formula, space group, system, method, d(Zn–S) of the most stretched bond at tensile strain ε = 0% [Å], d(Zn–S) of the most stretched bond at tensile strain ε = 1% [Å], d(Zn–S) of the most stretched bond at tensile strain ε = 2.5% [Å], d(Zn–S) of the most stretched bond at tensile strain ε = 5% [Å], d(Zn–S) of the most stretched bond at tensile strain ε = 7.5% [Å], d(Zn–S) of the most stretched bond at tensile strain ε = 10% [Å]
zinc(II) sulfide, #186, "wurtzite structure, in tension along [10-10], other stresses relaxed", DFT-r2SCAN, 2.335, 2.343, 2.355, 2.378, 2.408, 2.445